ordered Hf₀.₅Zr₀.₅O₂ (Pc, monoclinic), defect pair of carbon substituting for oxygen and magnesium substituting for hafnium (C_O–Mg_Hf), polar orthorhombic phase, Hf and Zr in alternate (001) planes, charge -1, spin 1/2, on the O site with 2 Hf and 1 Zr at a mean 2.11 Å, about C1 symmetry, nucleus: O with 1 C at 1.40 Å, 1 Mg at 2.01 Å and 1 Zr at 2.14 Å, 1.4 Å from the atom with the most spin
functional: r2SCAN on HSE06 geometries
e²qQ/h for ¹⁷O: -7.54 MHz
spin-up minus spin-down electron count in the atom's Voronoi cell: 0.118 electrons